Pt2Pd2IrFe2 [C2/m]
functional: r2SCAN meta-GGA
elastic constant (C44): 113 GPa
elastic constant (C55): 69.7 GPa
elastic constant (C66): 119 GPa
elastic constant (C15): -21.6 GPa
elastic constant (C25): 13.6 GPa
elastic constant (C35): 26.4 GPa